Formula  Case  Method  Result
gaseous [ZnMe(OAc)]2  -  PBE0-D3(BJ)  electric dipole moment 2.29 D; energy of the highest-lying occupied molecular orbital -7.52 eV; theoretical E_LUMO − E_HOMO 6.95 eV; zero-point vibrational energy 458.4 kJ mol⁻¹; S⦵(298 K) 612 J/(mol K); harmonic frequency of the strongest IR band 1680 1/cm
gaseous Se(OH)(OEt)  name: ethoxo(hydroxo)selenium  ωB97M-V without VV10//ωB97X-D3(BJ)  electric dipole moment 0.50 D
gaseous Rh(CO)(PF3)  name: carbonyl(trifluorophosphine)rhodium  ωB97M-V without VV10//ωB97X-D3(BJ)  electric dipole moment 2.97 D
gaseous SiMe2(NH2)2  name: diaminodimethylsilane  ωB97M-V without VV10//ωB97X-D3(BJ)  electric dipole moment 0.08 D